With optB88-vdW//r²SCAN+rVV10, we obtain for the reaction HfCp(NMe2)3 → Hf(C5H5)(NMe2)2* + NMe2* (HfCp(NMe2)3 = (cyclopentadienyl)tris(dimethylamido)hafnium) at a full inhibitor layer of (dimethylamino)dimethyl(octyl)silane (bound by SiMe2(nOct)(NMe2) → SiC12H28N* + ½ H2; 1.3 per nm²) on bare (111) face of copper (1.48 nm² cell) (remark: not checked against measurements; an unconfirmed saddle) a transition-state energy (relative to the separated reactants) of 1.43 eV, an activation barrier (from the adsorbed state) of 2.43 eV and a shift of the transition-state energy by the inhibitor (inhibited less uninhibited surface, each at its best site) of 1.83 eV.
With ωB97M-V//r²SCAN+rVV10 with a CCSD(T) cluster correction, we obtain for the reaction N-H* + SiHCl3 → N-SiHCl2* + HCl on a-Si3N4 slab terminated by NH2 (4.3 nm⁻²) and NH (4.3 nm⁻²) (1.16 nm² cell) (remark: r2SCAN+rVV10 missed its lab check on barriers; a lower path may exist; an adduct forms first, over the path's highest saddle; its edge-sharing tetrahedra may be unusually reactive; one patch of a glass that a learned potential made; the slab has a lower form) a transition-state energy (relative to the separated reactants, after an earlier step) of -0.27 eV.
Calculations on the reaction Si(OH)(OtBu)3 → Si(OtBu)3* + OH* (Si(OH)(OtBu)3 = tris(tert-butoxy)(hydroxy)silane) at a full inhibitor layer of (dimethylamino)trimethylsilane (bound by SiMe3(NMe2) → SiC5H14N* + ½ H2; 2.0 per nm²), less one molecule per cell, on bare (110) face of tungsten (1.48 nm² cell) with r²SCAN+rVV10 (remark: not checked against measurements) yield a transition-state energy (relative to the separated reactants) of -0.14 eV, an activation barrier (from the adsorbed state) of 1.28 eV, a shift of the transition-state energy by the inhibitor (inhibited less uninhibited surface, each at its best site) of 1.82 eV and a reaction energy (from the separated reactants to the adsorbed products) of -1.29 eV.
With r²SCAN+rVV10, we obtain for the reaction O-H* + MoO2Cl2 → O-MoO2Cl* + HCl at a full inhibitor layer of octylphosphonic acid (bound by OctPO3H2 + OH* → PC8H18O3* + H2O; 4.1 per nm²), less one molecule per cell, on amorphous SiO2 with 4.1 OH per nm² (1.45 nm² cell) (remark: not checked against measurements; one patch of a glass that a learned potential made; the reference layer relaxed to a lower form; the slab has a lower form; the top may be a constrained point on the way into the layer) a transition-state energy (relative to the separated reactants) of -0.25 eV.